First-principles data

Nb3TaS8 [R3m, no. 160] | rVV10 | DOS near EF (about ±0.4 eV) 0.688 states/eV per atom | G_VRH 25.94 GPa | isotropic Young's modulus in the Voigt–Reuss–Hill (VRH) scheme 66.72 GPa | stiffness matrix element C11 173.2 GPa | stiffness matrix element C12 63.38 GPa | stiffness matrix element C13 11.09 GPa
Ni4AuPdRh2Ge4 [I4mm, no. 107], (001) in-plane biaxial strain of +0.8% | BLYP | DOS near EF (about ±0.4 eV) 0.335 states/eV per atom
Ni6Lu2YCa3 [Cmmm, no. 65] | HSE12 | DOS near EF (about ±0.4 eV) 0.420 states/eV per atom
SnNi6Sb [P-6m2, no. 187] | DFT (r2SCAN) | DOS near EF (about ±0.4 eV) 0.743 states/eV per atom | highest zone-center phonon frequency of the computed cell 265.7 cm^-1 | E_mix (ref. Ni3Sn and Ni3Sb, both P63/mmc) -3.891 meV/atom
SnGa2PtCa [Fmm2, no. 42] | mBEEF | DOS near EF (about ±0.4 eV) 0.357 states/eV per atom
Al2GaInSrBa [Imm2, no. 44] | DFT (PBEsol) | DOS near EF (about ±0.4 eV) 0.366 states/eV per atom | G_VRH 23.65 GPa | isotropic Young's modulus in the Voigt–Reuss–Hill (VRH) scheme 57.93 GPa | highest zone-center phonon frequency of the computed cell 254.3 cm^-1 | E_mix (ref. BaSrGa2Al2 and BaSrIn2Al2, both P4mm) 6.866 meV/atom | ν_VRH 0.225
Ti5NbC3N3 [P4mm, no. 99] | DFT (PBEsol) | DOS near EF (about ±0.4 eV) 0.327 states/eV per atom | G_VRH 204.0 GPa | isotropic Young's modulus in the Voigt–Reuss–Hill (VRH) scheme 496.3 GPa | stiffness matrix element C11 549.1 GPa | stiffness matrix element C12 192.3 GPa | stiffness matrix element C13 135.5 GPa
In4Tl2KRbTe4 [C2/m, no. 12] | optB88-vdW | DOS near EF (about ±0.4 eV) 0.243 states/eV per atom